Computed values

Formula; Space group; Case; Method; Remark; Result
C; Fd-3m, No. 227; scandium at a substitutional site, charge 0, spin 1/2, about Cs symmetry, nucleus: C with 4 C at 1.46 to 1.56 Å, 1.46 Å from the atom with the most spin, mean of 2 alike; HSE; -; "isotropic ¹³C hyperfine coupling constant -7.77 MHz; ¹³C anisotropic hyperfine parameter b (A∥ = a + 2b) 0.96 MHz; spin-up minus spin-down electron count in the atom's Voronoi cell -0.002 electrons; spin-up minus spin-down s occupation in the atom's PAW sphere -0.001 electrons; spin-up minus spin-down p occupation in the atom's PAW sphere -0.005 electrons"
4H-SiC; -; carbon vacancy next to vanadium incorporated on the silicon sublattice, 4H polytype, charge -2, spin 1/2, on the hexagonal site of C and the quasi-cubic site of Si, about Cs symmetry, nucleus: C with 3 Si at 1.84 to 1.86 Å and 1 V at 2.26 Å, 2.26 Å from the atom with the most spin; r2SCAN on HSE06 geometries; in a test radical the isotropic part was over 25% off the all-electron value; "isotropic ¹³C hyperfine coupling constant -12.9 MHz; ¹³C anisotropic hyperfine parameter b (A∥ = a + 2b) 0.73 MHz"